Relaxed structures from a DFT study of Ga on Hf's site near the interface of amorphous HfO2 on amorphous InGaZn4O7

They can include metastable forms and reference structures, such as a clean host or a free molecule. Learned potentials proposed many of the starting structures, and made any amorphous part.

A periodic cell (Ga12Hf39In11O157Zn44, charge +1), relaxed in r2SCAN:
263
Lattice="11 0 0 0 11 0 0 0 26.5684" pbc="T T T"
O 4.445 8.604 0.144
O 2.95 6.474 0.63
O 10.97 7.146 0.573
O 6.881 8.943 0.826
In 1.63 2.5 0.853
O 9.77 9.537 0.856
Zn 7.433 7.067 1.068
Zn 0.229 10.799 1.095
O 6.21 5.564 1.321
Zn 5.958 1.786 1.397
O 1.281 4.45 1.417
Zn 2.88 8.373 1.431
O 5.249 10.95 1.508
O 1.899 9.975 1.564
In 8.026 10.53 1.554
Zn 4.452 6.033 1.949
O 10.936 1.599 2.015
Zn 3.409 0.03 2.177
Zn 10.201 7.958 2.193
O 7.865 1.455 2.284
O 2.725 1.85 2.474
O 5.432 3.236 2.533
Zn 5.627 9.079 2.456
O 8.938 4.131 2.66
Zn 6.958 4.353 2.695
Ga 9.362 2.372 2.77
O 8.462 7.256 2.756
O 4.273 7.808 2.851
Zn 1.496 5.158 3.178
O 7.091 9.942 3.534
O 3.476 5.42 3.574
O 0.154 6.496 3.638
Zn 1.043 1.833 3.71
In 3.802 3.229 3.749
O 10.299 9.17 3.906
O 4.034 10.585 4.025
In 9.074 5.718 4.109
Zn 5.837 0.218 4.363
O 1.762 3.527 4.409
O 10.002 1.878 4.507
Zn 8.251 8.713 4.472
O 7.121 4.877 4.612
Ga 3.646 7.039 4.591
O 2.227 8.352 4.553
Zn 10.183 10.941 4.721
Ga 0.445 7.942 4.757
O 5.085 2.062 5.016
O 1.304 0.299 5.081
Ga 2.768 10.027 5.162
Zn 6.425 3.356 5.486
O 8.303 7.198 5.655
O 5.084 7.382 5.685
O 10.078 4.964 5.849
Zn 1.079 4.693 5.89
Zn 9.597 3.071 6.099
Zn 6.552 6.14 6.085
O 8.917 10.376 6.083
O 2.418 6.094 6.231
O 6.043 10.843 6.361
Ga 1.207 1.356 6.633
O 0.122 7.929 6.562
Zn 4.703 1.3 6.747
O 7.808 2.416 6.728
Zn 5.389 8.985 6.718
Ga 7.723 0.498 6.927
O 0.5 3.009 6.909
O 5.368 4.499 6.865
O 3.316 9.484 6.878
In 9.487 6.575 7.317
O 2.878 1.128 7.383
Zn 10.237 9.562 7.361
Zn 3.726 5.296 7.471
Zn 2.013 7.668 7.534
O 0.096 0.323 7.686
O 7.641 5.528 7.955
O 6.362 8.345 8.324
In 6.592 3.656 8.417
O 5.244 2.019 8.489
Ga 2.675 10.464 8.453
O 7.714 0.274 8.741
Zn 0.654 3.891 8.71
O 10.694 5.573 8.731
O 9.418 8.395 8.736
O 3.494 6.903 8.826
O 1.453 9.105 8.814
O 2.617 4.155 8.872
Zn 3.328 2.365 9.191
Ga 0.234 0.936 9.429
Zn 4.638 8.367 9.409
Zn 5.755 0.542 9.605
In 6.739 6.464 9.585
O 4.201 10.259 9.583
O 2.041 0.784 9.811
O 10.675 2.61 9.804
In 7.72 9.349 9.778
O 5.344 4.905 10.021
In 10.955 8.952 10.308
Zn 8.264 1.365 10.436
O 7.36 3.125 10.41
In 3.281 5.521 10.441
O 10.102 10.893 10.383
Ga 10.275 5.916 10.463
O 6.046 8.007 10.822
O 8.42 6.123 10.872
O 4.059 2.113 11.034
O 0.526 7.115 11.079
O 6.904 10.991 11.086
Zn 5.558 3.369 11.359
In 3.311 0.001 11.512
O 8.934 8.868 11.487
Zn 8.399 4.271 11.65
O 10.392 4.553 11.725
Zn 10.745 2.63 11.765
O 1.573 9.798 11.918
O 2.261 4.613 12.069
O 3.692 6.902 12.086
Zn 2.042 7.954 12.19
Zn 9.384 10.632 12.233
O 9.063 1.608 12.327
Zn 2.719 2.692 12.38
Zn 8.301 7.383 12.534
Ga 5.154 7.963 12.51
O 4.686 9.745 12.57
O 1.007 1.815 12.946
Zn 6.341 10.817 12.926
Zn 0.5 5.469 13.088
O 5.1 4.026 13.166
O 6.521 7.06 13.391
O 3.712 0.95 13.451
O 8.132 4.11 13.574
Zn 3.426 5.138 13.622
Zn 1.027 10.853 13.674
O 6.519 1.637 13.795
O 1.355 7.127 13.798
Ga 8.256 2.287 13.911
Zn 6.442 5.116 13.944
O 9.529 6.649 13.88
O 10.175 9.991 13.874
Zn 10.693 8.129 14.335
O 7.123 9.638 14.272
O 2.906 3.216 14.397
O 10.88 4.252 14.621
Zn 4.043 10.269 14.577
Hf 4.773 2.265 14.663
O 4.47 8.225 14.745
O 2.163 9.731 14.884
Hf 1.075 2.672 14.955
O 9.321 1.585 15.25
Hf 9.227 5.229 15.35
Hf 8.715 10.409 15.342
Hf 2.534 7.736 15.437
O 3.068 5.772 15.459
Hf 6.471 7.892 15.475
O 0.96 0.838 15.581
O 7.221 5.918 15.581
O 4.703 0.723 16.036
O 5.064 3.783 16.053
O 8.421 8.4 16.06
O 0.593 8.038 16.171
O 8.106 3.747 16.333
O 7.454 0.558 16.486
O 10.166 10.061 16.627
O 1.743 3.309 16.791
Hf 1.246 10.282 16.866
O 9.79 6.091 17.027
O 5.384 6.618 17.01
O 5.854 9.149 16.973
Hf 3.329 4.608 17.111
O 2.855 8.78 17.227
Hf 8.671 2.047 17.394
Hf 6.543 4.832 17.359
Hf 9.966 8.059 17.4
Hf 5.813 0.113 17.607
O 1.935 0.694 18.085
Hf 4.457 7.96 18.177
O 10.22 1.047 18.288
O 10.196 3.518 18.278
O 2.993 6.229 18.33
Hf 0.919 2.315 18.522
O 4.874 4.28 18.476
O 0.244 9.38 18.649
O 7.573 3.291 18.721
O 7.599 5.974 18.755
O 8.629 8.816 18.835
O 7.655 0.648 18.886
O 4.778 9.898 18.952
O 2.328 3.817 19.141
O 5.153 1.519 19.197
Hf 9.094 4.726 19.467
O 0.45 6.923 19.581
Hf 9.418 10.638 19.578
O 5.58 7.464 19.843
Hf 4.153 3.21 20.056
Hf 1.914 5.688 20.08
Hf 7.611 7.729 20.171
Hf 1.094 8.731 20.344
Hf 7.207 2.026 20.529
O 2.481 10.239 20.518
Hf 4.411 10.963 20.542
O 0.74 1.981 20.565
O 2.841 7.508 20.689
O 8.98 6.478 20.796
O 9.078 1.205 20.924
O 10.805 4.611 20.917
O 5.831 3.58 21.023
O 10.938 10.329 20.998
O 8.545 3.641 21.082
O 3.375 1.641 21.175
O 6.283 0.329 21.272
O 8.431 9.568 21.273
O 3.328 4.694 21.374
Hf 4.707 7.482 21.735
Hf 1.66 0.589 21.824
Hf 10.255 2.634 21.795
O 4.746 9.489 21.963
O 6.791 8.002 22.103
O 10.95 8.057 22.11
Hf 10.233 6.127 22.296
O 1.37 5.951 22.367
O 7.027 2.24 22.718
O 5.815 5.96 22.654
Hf 6.714 9.983 22.698
Hf 9.945 9.99 22.848
O 10.934 0.891 22.956
Hf 6.245 4.044 22.98
O 1.71 9.703 22.977
O 0.914 3.301 23.134
Hf 2.543 4.447 23.253
O 8.571 5.595 23.371
O 3.608 7.377 23.415
Hf 1.582 7.729 23.515
O 8.302 10.983 23.548
O 4.407 3.503 23.624
O 2.571 0.979 23.666
O 9.29 2.791 23.751
O 8.774 8.408 23.876
Hf 7.157 7.064 24.071
O 5.712 0.555 24.29
O 10.983 6.816 24.519
O 6.106 8.851 24.493
Hf 7.612 1.577 24.573
O 10.847 9.687 24.74
Ga 0.533 2.52 24.82
O 2.412 5.726 24.814
Hf 4.085 1.817 24.853
O 9.677 1.999 24.948
O 7.206 3.716 24.942
Hf 1.852 10.494 24.927
Zn 9.036 4.626 25.047
O 5.637 6.132 25.252
O 2.202 8.498 25.304
O 2.354 3.013 25.445
Hf 3.94 7.164 25.471
O 10.846 4.206 25.639
Hf 9.86 8.15 25.65
O 3.645 0.049 25.834
O 8.315 6.762 25.86
O 0.866 0.967 26.053
Hf 5.597 10.165 26.062
O 7.302 0.443 26.295
O 5.149 2.624 26.338
Zn 5.925 4.429 26.299
Hf 1.055 5.668 26.396

A periodic cell (Ga12Hf39In11O157Zn44, charge +1), relaxed in r2SCAN:
263
Lattice="11 0 0 0 11 0 0 0 26.5684" pbc="T T T"
O 3.263 6.604 0.446
O 0.07 7.076 0.617
In 1.496 2.695 0.746
O 6.644 8.941 0.831
O 9.842 9.533 0.985
Zn 7.437 7.128 1.077
O 2.01 9.977 1.217
Zn 0.226 10.839 1.274
O 6.285 5.564 1.366
Zn 2.975 8.334 1.401
Zn 6.154 1.65 1.494
O 1.742 4.668 1.494
In 8.013 10.38 1.595
O 5.236 10.905 1.609
Zn 4.508 6.019 1.944
O 10.942 1.651 2.007
Zn 3.402 0.166 2.129
Zn 10.211 7.87 2.184
O 7.942 1.283 2.449
O 2.639 1.909 2.4
O 5.506 3.155 2.398
Zn 5.566 9.122 2.605
O 8.958 4.089 2.7
Zn 6.987 4.329 2.702
Ga 9.371 2.333 2.827
O 8.465 7.265 2.772
O 4.233 7.813 2.797
Zn 1.549 5.217 3.268
In 3.83 3.227 3.616
O 3.61 5.414 3.604
O 7.08 9.89 3.582
Zn 1.07 1.896 3.714
O 0.158 6.508 3.665
O 10.326 9.193 3.926
O 4.009 10.599 3.984
In 9.068 5.719 4.125
Zn 5.832 0.238 4.357
O 1.819 3.564 4.422
O 10.072 1.887 4.546
O 2.237 8.36 4.528
O 7.111 4.881 4.604
Zn 8.294 8.747 4.554
Ga 3.632 7.006 4.656
Ga 0.452 7.961 4.777
Zn 10.214 10.951 4.766
O 5.084 2.092 4.957
O 1.325 0.311 5.07
Ga 2.78 10.033 5.162
Zn 6.423 3.368 5.503
O 5.123 7.431 5.636
O 8.316 7.19 5.671
Zn 1.097 4.7 5.905
O 10.092 4.97 5.855
Zn 9.614 3.082 6.128
Zn 6.552 6.153 6.087
O 8.909 10.357 6.086
O 2.459 6.12 6.199
O 6.033 10.872 6.341
Ga 1.216 1.372 6.623
O 0.141 7.933 6.58
Zn 4.703 1.348 6.715
O 7.817 2.417 6.712
Zn 5.391 9.004 6.734
Ga 7.72 0.5 6.925
O 0.528 3.031 6.917
O 5.373 4.517 6.862
O 3.325 9.484 6.871
In 9.492 6.581 7.333
O 2.888 1.13 7.36
Zn 10.26 9.573 7.389
Zn 3.733 5.303 7.488
Zn 2.022 7.694 7.555
O 0.061 0.369 7.662
O 7.64 5.537 7.951
O 6.355 8.358 8.326
In 6.589 3.672 8.426
Ga 2.689 10.485 8.448
O 5.243 2.031 8.469
O 7.701 0.277 8.735
Zn 0.67 3.9 8.726
O 10.709 5.576 8.719
O 9.414 8.41 8.746
O 3.492 6.922 8.813
O 1.425 9.16 8.782
O 2.633 4.176 8.867
Zn 3.332 2.378 9.189
Ga 0.233 0.953 9.419
Zn 4.644 8.373 9.45
Zn 5.75 0.568 9.617
In 6.743 6.489 9.58
O 4.201 10.267 9.582
O 2.043 0.807 9.789
O 10.69 2.627 9.812
In 7.718 9.367 9.802
O 5.357 4.918 10.013
In 10.955 8.988 10.318
Zn 8.279 1.351 10.434
O 7.36 3.117 10.394
In 3.297 5.536 10.449
O 10.096 10.926 10.386
Ga 10.298 5.937 10.452
O 8.441 6.144 10.838
O 6.077 8.033 10.839
O 4.061 2.118 11.019
O 0.563 7.136 11.013
O 6.9 0.003 11.092
Zn 5.559 3.364 11.358
In 3.313 0.007 11.511
O 8.963 8.908 11.506
Zn 8.415 4.286 11.592
O 10.412 4.565 11.704
Zn 10.75 2.635 11.78
O 1.555 9.82 11.891
O 3.702 6.971 12.004
O 2.287 4.606 12.07
Zn 2.042 7.977 12.145
O 9.066 1.605 12.305
Zn 9.431 10.647 12.297
Zn 2.705 2.664 12.401
Zn 8.282 7.41 12.496
Ga 5.153 7.99 12.561
O 4.713 9.787 12.572
O 0.977 1.813 12.993
Zn 6.389 10.804 12.956
Zn 0.551 5.436 13.068
O 5.084 4.028 13.15
O 3.666 0.976 13.431
O 6.551 7.081 13.38
O 8.115 4.109 13.499
Zn 3.414 5.073 13.662
O 1.362 7.119 13.734
Zn 1.026 10.878 13.7
O 6.493 1.642 13.781
O 9.532 6.654 13.796
Ga 8.225 2.279 13.86
Zn 6.421 5.141 13.894
O 10.191 9.978 13.959
Zn 10.697 8.101 14.31
O 2.874 3.2 14.411
O 7.143 9.657 14.354
O 10.886 4.24 14.605
Zn 4.056 10.29 14.569
Hf 4.754 2.261 14.674
O 4.512 8.21 14.664
O 2.17 9.752 14.841
Hf 1.068 2.662 15.031
O 9.27 1.53 15.183
Hf 9.195 5.24 15.221
Hf 2.572 7.745 15.349
O 3.022 5.767 15.445
O 7.174 5.906 15.546
Hf 6.498 7.878 15.535
Hf 8.756 10.28 15.484
O 0.9 0.824 15.666
O 4.733 0.691 15.993
O 5.004 3.789 16.019
O 8.088 3.755 16.146
O 0.603 8.011 16.097
O 8.47 8.323 16.105
O 7.558 0.422 16.671
O 1.795 3.262 16.853
O 10.174 10.001 16.933
Hf 1.277 10.208 16.905
O 9.666 5.983 16.975
O 5.319 6.594 16.999
Hf 3.28 4.672 17.144
O 2.923 8.767 17.087
O 5.853 9.097 17.065
Hf 8.711 2.127 17.174
Hf 6.527 4.738 17.292
Hf 10.185 7.885 17.547
Hf 5.758 0.052 17.661
O 10.223 3.494 17.965
O 1.814 0.64 18.192
Hf 4.388 7.905 18.201
O 7.193 2.839 18.286
O 10.018 1.1 18.434
O 4.833 4.322 18.444
O 2.905 6.269 18.362
Hf 0.851 2.294 18.59
O 0.664 9.048 18.648
O 7.6 5.813 18.676
O 0.072 6.461 18.971
O 8.764 8.571 18.954
O 4.526 9.925 18.954
O 7.246 0.198 19.139
Hf 9.496 5.065 19.079
O 5.023 1.546 19.209
O 2.226 3.825 19.253
Hf 9.138 10.579 19.455
O 5.508 7.377 19.884
Hf 4.185 3.346 20.052
Hf 1.652 5.699 20.138
Hf 7.108 2.006 20.29
O 8.602 3.543 20.336
Hf 7.545 7.597 20.262
Hf 4.302 0.064 20.56
Hf 1.122 8.985 20.561
O 0.605 2.026 20.672
O 10.838 4.64 20.722
O 2.678 7.574 20.729
O 8.827 1.049 20.929
O 8.812 6.286 20.882
O 10.555 10.218 20.851
O 2.348 10.538 20.959
O 5.931 3.584 21.066
O 3.541 5 21.129
O 3.385 1.84 21.237
O 8.104 9.462 21.307
O 6.031 0.637 21.541
Hf 9.888 2.688 21.572
O 0.151 7.423 21.571
Hf 4.552 7.376 21.723
O 4.777 9.436 21.737
Hf 1.709 1.075 22.154
O 6.615 7.726 22.245
O 1.483 5.611 22.377
Hf 10.081 5.846 22.397
Hf 6.548 9.99 22.612
Hf 9.788 9.98 22.729
O 7.775 2.588 22.752
O 0.848 9.377 22.835
O 10.771 1.051 23.048
Hf 6.544 4.157 22.997
O 10.174 3.955 23.119
Hf 3.098 4.558 23.096
O 4.903 5.863 23.134
O 8.023 5.583 23.336
Hf 1.457 7.525 23.328
O 2.237 2.729 23.411
O 3.433 7.965 23.42
O 4.752 3.319 23.515
O 9.13 8.233 23.638
O 8.169 10.943 23.581
O 2.664 0.218 23.842
O 5.648 0.625 24.323
Hf 7.391 7.269 24.252
O 10.912 6.541 24.381
Hf 3.862 1.816 24.545
O 6.18 8.985 24.496
Hf 7.511 1.597 24.61
O 2.641 5.774 24.702
Ga 10.668 0.906 24.912
Zn 9.968 3.763 24.947
O 10.416 10.101 24.907
O 6.979 3.538 25.003
Hf 4.157 7.12 25.131
O 1.46 8.307 25.318
O 9.343 2.001 25.436
O 5.939 6.357 25.455
Hf 10.232 8.185 25.584
Hf 2.275 10.195 25.561
O 3.198 3.203 25.965
O 0.462 4.033 25.998
O 8.482 7.291 25.988
O 3.797 0.439 26.121
O 1.054 0.872 26.137
O 3.945 8.945 26.069
Hf 5.553 10.306 26.066
O 4.634 2.99 26.267
Zn 5.963 4.527 26.298
Hf 1.367 5.782 26.411
O 7.128 0.632 26.48

A periodic cell (Ga12Hf39In11O157Zn44, net moment 1 μB), relaxed in r2SCAN:
263
Lattice="11 0 0 0 11 0 0 0 26.5684" pbc="T T T"
O 3.269 6.603 0.38
In 1.39 2.735 0.605
O 0.047 7.07 0.692
O 6.547 8.882 0.867
O 9.82 9.507 1.044
Zn 7.376 7.115 1.121
Zn 2.927 8.358 1.225
O 2.025 10.024 1.165
Zn 0.255 10.818 1.165
Zn 6.016 1.821 1.298
O 6.272 5.518 1.313
O 1.719 4.673 1.443
O 5.282 0.007 1.515
In 7.952 10.396 1.538
Zn 4.449 5.933 1.826
O 10.87 1.645 1.893
Zn 3.398 0.224 1.965
O 7.813 1.38 2.236
O 2.557 1.927 2.315
Zn 10.195 7.868 2.252
O 5.332 3.24 2.384
Zn 5.503 9.219 2.571
Ga 9.291 2.323 2.701
O 8.875 4.087 2.695
Zn 6.894 4.303 2.703
O 4.226 7.826 2.667
O 8.421 7.274 2.818
Zn 1.498 5.228 3.216
Zn 0.992 1.884 3.604
In 3.704 3.231 3.602
O 3.531 5.467 3.582
O 7.078 9.945 3.558
O 0.111 6.476 3.716
O 4.016 10.556 3.865
O 10.32 9.146 3.968
In 9.001 5.69 4.128
Zn 5.801 0.289 4.309
O 9.983 1.845 4.436
O 1.715 3.554 4.384
Ga 3.739 7.153 4.394
Zn 8.234 8.692 4.481
O 7.029 4.875 4.599
O 2.24 8.341 4.561
Zn 10.175 10.927 4.706
Ga 0.457 7.917 4.82
O 1.324 0.331 5.02
O 4.99 2.09 4.952
Ga 2.785 10.059 5.091
Zn 6.318 3.372 5.497
O 5.085 7.462 5.584
O 8.239 7.182 5.688
Zn 0.981 4.643 5.896
O 9.982 4.922 5.859
Zn 9.538 3.02 6.046
Zn 6.485 6.158 6.07
O 8.9 10.4 6.086
O 6.017 10.881 6.302
O 2.227 6.001 6.425
Ga 1.197 1.342 6.596
O 0.057 7.91 6.601
Zn 4.653 1.302 6.71
O 7.75 2.415 6.693
Zn 5.36 9.02 6.72
O 3.379 9.636 6.812
Ga 7.68 0.506 6.911
O 0.415 2.955 6.898
O 5.344 4.542 6.886
In 9.44 6.543 7.329
O 2.848 1.197 7.4
Zn 10.173 9.552 7.357
Zn 3.657 5.24 7.476
O 0.155 0.251 7.675
Zn 1.848 7.483 7.685
O 7.629 5.503 7.998
O 6.329 8.341 8.316
In 6.573 3.649 8.425
Ga 2.669 10.446 8.419
O 5.24 2.008 8.458
O 7.694 0.26 8.725
Zn 0.642 3.877 8.688
O 10.709 5.582 8.732
O 9.396 8.384 8.754
O 1.496 9.043 8.824
O 2.598 4.115 8.916
O 3.495 6.861 8.872
Zn 3.314 2.327 9.193
Ga 0.243 0.914 9.409
Zn 4.619 8.344 9.421
Zn 5.741 0.537 9.595
In 6.73 6.447 9.613
O 4.199 10.241 9.567
O 2.04 0.73 9.812
O 10.686 2.585 9.793
In 7.701 9.336 9.789
O 5.356 4.868 10.043
In 10.963 8.942 10.307
Zn 8.267 1.336 10.428
O 7.372 3.101 10.409
O 10.106 10.876 10.366
In 3.301 5.476 10.469
Ga 10.284 5.906 10.471
O 6.047 7.992 10.837
O 8.432 6.112 10.886
O 4.075 2.071 11.025
O 0.539 7.106 11.075
O 6.89 10.979 11.082
Zn 5.577 3.323 11.372
O 8.932 8.867 11.496
In 3.327 10.958 11.509
Zn 8.415 4.255 11.641
O 10.418 4.536 11.722
Zn 10.775 2.608 11.756
O 1.58 9.771 11.921
O 2.285 4.567 12.093
O 3.711 6.868 12.11
Zn 2.062 7.93 12.196
Zn 9.421 10.618 12.245
O 9.082 1.588 12.299
Zn 2.746 2.635 12.407
Zn 8.301 7.386 12.552
Ga 5.17 7.93 12.556
O 4.704 9.713 12.582
Zn 6.369 10.773 12.939
O 1.011 1.798 12.966
Zn 0.564 5.425 13.082
O 5.132 3.991 13.169
O 3.721 0.921 13.447
O 6.542 7.025 13.419
O 8.17 4.096 13.566
Zn 3.471 5.097 13.63
Zn 1.046 10.839 13.692
O 6.544 1.604 13.793
O 1.383 7.096 13.8
Ga 8.276 2.265 13.879
O 9.54 6.661 13.886
O 10.197 9.963 13.886
Zn 6.466 5.08 13.974
Zn 10.742 8.114 14.346
O 7.143 9.596 14.3
O 2.933 3.176 14.414
O 10.919 4.258 14.642
Zn 4.067 10.243 14.599
Hf 4.801 2.221 14.688
O 4.506 8.201 14.762
O 2.179 9.69 14.885
Hf 1.109 2.663 14.996
O 9.33 1.532 15.203
Hf 9.265 5.249 15.339
O 3.099 5.733 15.447
Hf 8.73 10.332 15.381
Hf 2.571 7.693 15.459
O 0.994 0.818 15.597
O 7.244 5.887 15.607
Hf 6.487 7.845 15.553
O 4.755 0.671 16.031
O 5.094 3.75 16.039
O 8.449 8.351 16.129
O 8.196 3.75 16.247
O 0.624 7.948 16.179
O 7.527 0.479 16.559
O 10.229 10.006 16.637
O 1.791 3.254 16.82
Hf 1.297 10.26 16.875
O 5.399 6.593 17.049
Hf 3.352 4.587 17.123
O 9.782 6.019 17.126
O 5.873 9.102 17.058
O 2.885 8.764 17.223
Hf 8.73 2.069 17.265
Hf 6.596 4.733 17.385
Hf 10.066 8.033 17.485
Hf 5.836 0.063 17.678
O 1.924 0.661 18.14
O 10.253 3.494 18.134
Hf 4.453 7.914 18.238
O 10.162 1.027 18.346
O 2.969 6.207 18.296
O 7.287 2.919 18.389
O 4.88 4.275 18.475
Hf 0.916 2.281 18.602
O 0.305 9.387 18.648
O 7.661 5.823 18.766
O 7.507 0.351 19.027
O 8.718 8.689 18.954
O 4.679 9.899 18.996
O 5.085 1.504 19.19
O 2.33 3.784 19.163
Hf 9.567 5.131 19.192
O 0.282 6.813 19.258
Hf 9.348 10.617 19.594
O 5.567 7.425 19.925
Hf 4.212 3.231 20.066
Hf 1.839 5.641 20.081
Hf 7.618 7.678 20.333
Hf 7.235 2.041 20.359
Hf 1.055 8.753 20.353
O 8.669 3.684 20.512
Hf 4.347 0.051 20.567
O 2.767 7.556 20.584
O 0.709 2.001 20.67
O 10.99 4.668 20.727
O 2.405 10.249 20.792
O 9.004 1.155 20.908
O 9.037 6.455 20.852
O 10.862 10.335 21.046
O 5.947 3.569 21.05
O 3.497 4.836 21.149
O 3.313 1.709 21.215
O 8.296 9.527 21.342
O 6.154 0.605 21.431
Hf 10.079 2.755 21.632
Hf 4.569 7.603 21.751
O 4.803 9.57 21.87
O 0.048 7.894 21.951
Hf 1.625 0.623 22.055
O 6.677 7.868 22.23
O 1.511 5.869 22.328
Hf 10.2 5.908 22.456
O 7.72 2.519 22.738
Hf 6.639 10.096 22.71
Hf 6.738 4.194 22.904
Hf 9.859 9.959 22.858
O 10.813 1.136 23.068
Hf 3.15 4.71 23.131
O 8.092 5.735 23.143
O 4.809 6.107 23.102
O 10.214 4.037 23.178
O 1.102 9.792 23.291
O 8.247 0.034 23.548
Hf 1.445 7.695 23.495
O 3.387 8.161 23.464
O 4.958 3.572 23.648
O 2.909 0.437 23.682
O 2.413 2.954 23.656
O 9.097 8.298 23.786
O 5.722 0.511 24.197
Hf 7.404 7.268 24.286
O 10.902 6.59 24.449
O 6.127 8.887 24.508
Hf 4.044 1.957 24.604
O 2.573 5.964 24.66
Hf 7.456 1.672 24.762
Ga 10.601 0.96 24.912
O 7.581 3.855 24.889
Zn 9.587 3.931 25.043
O 10.254 10.158 25.006
Hf 4.218 7.166 25.099
Hf 2.292 10.279 25.284
O 5.949 6.244 25.38
O 9.313 2.009 25.518
O 1.355 8.399 25.452
Hf 10.163 8.258 25.726
O 3.036 3.246 25.865
O 3.805 0.478 26.038
O 1.076 0.859 26.018
O 5.783 2.47 26.015
O 0.216 4.137 26.01
O 8.448 7.237 26.043
O 3.906 8.985 25.999
Hf 5.559 10.297 26.023
O 7.368 0.212 26.243
Zn 6.231 4.426 26.213
Hf 1.278 5.794 26.366
